Computed values

1. monoclinic Ba2AuSn2 (C2/m): r²SCAN ε2 at 3 eV excluding the intraband (Drude) term 9.3, ε2 at 5 eV excluding the intraband (Drude) term 6.3
2. tetragonal TaCu2Zn3 (P4/mmm): r²SCAN ε2 at 0.5 eV excluding the intraband (Drude) term 64, ε2 at 0.75 eV excluding the intraband (Drude) term 40, ε2 at 1 eV excluding the intraband (Drude) term 27, ε2 at 1.25 eV excluding the intraband (Drude) term 22, ε2 at 1.5 eV excluding the intraband (Drude) term 16, ε2 at 2 eV excluding the intraband (Drude) term 13
3. Y4CuAl12 (Im-3m): r²SCAN ε2 at 0.5 eV excluding the intraband (Drude) term 79, ε2 at 0.75 eV excluding the intraband (Drude) term 52, ε2 at 1 eV excluding the intraband (Drude) term 42, ε2 at 1.25 eV excluding the intraband (Drude) term 29, ε2 at 1.5 eV excluding the intraband (Drude) term 30, ε2 at 2 eV excluding the intraband (Drude) term 28
4. tetragonal Ta3Mn (P4/mmm): r²SCAN ε2 at 0.5 eV excluding the intraband (Drude) term 46, ε2 at 0.75 eV excluding the intraband (Drude) term 24, ε2 at 1 eV excluding the intraband (Drude) term 20, ε2 at 1.25 eV excluding the intraband (Drude) term 26, ε2 at 1.5 eV excluding the intraband (Drude) term 31, ε2 at 2 eV excluding the intraband (Drude) term 23